Q: What does r2SCAN give for Ca2Pd3Ga5 (Ibam, no. 72)?
A: The spectral width of the hyperbolic regime is 0.00 eV and the average interband ε₂ between 800 and 2500 nm is 44.

Q: What does r2SCAN give for CuInGa (P42/mmc, no. 131)?
A: The spectral width of the hyperbolic regime is 0.00 eV and the average interband ε₂ between 800 and 2500 nm is 26.

Q: What does r2SCAN give for LaPt2GaAl (I-4m2, no. 119)?
A: The spectral width of the hyperbolic regime is 0.00 eV and the average interband ε₂ between 800 and 2500 nm is 30.

Task: estimate the r2SCAN+rVV10 result for RhAu2Bi8 (C2/m, no. 12).
Answer: spectral width of the hyperbolic regime 0.00 eV and average interband ε₂ between 800 and 2500 nm 57

Task: estimate the r2SCAN result for Ba6Ag5 (Immm, no. 71).
Answer: spectral width of the hyperbolic regime 0.00 eV and average interband ε₂ between 800 and 2500 nm 18

Task: estimate the r2SCAN result for Sc3Fe2Zn (P4/mmm, no. 123).
Answer: spectral width of the hyperbolic regime 0.00 eV and average interband ε₂ between 800 and 2500 nm 27

Task: estimate the r2SCAN result for ZrTi2W (P4/mmm, no. 123).
Answer: spectral width of the hyperbolic regime 0.00 eV and average interband ε₂ between 800 and 2500 nm 39

Q: What does r2SCAN give for Ca6MgIn (I4/mmm, no. 139)?
A: The spectral width of the hyperbolic regime is 0.00 eV and the average interband ε₂ between 800 and 2500 nm is 29.

Task: estimate the r2SCAN result for Nb5Si2As (I4/mcm, no. 140).
Answer: spectral width of the hyperbolic regime 0.00 eV and average interband ε₂ between 800 and 2500 nm 41

Q: What does r2SCAN give for Ca2Rh2ZnSn3 (Cm)?
A: The spectral width of the hyperbolic regime is 0.00 eV and the average interband ε₂ between 800 and 2500 nm is 29.

Task: estimate the r2SCAN result for CuSnP2 (I-42d, no. 122).
Answer: spectral width of the hyperbolic regime 0.00 eV and average interband ε₂ between 800 and 2500 nm 13

Q: What does r2SCAN give for La2Ag3Zn4In (P-4m2, no. 115)?
A: The spectral width of the hyperbolic regime is 0.00 eV and the average interband ε₂ between 800 and 2500 nm is 40.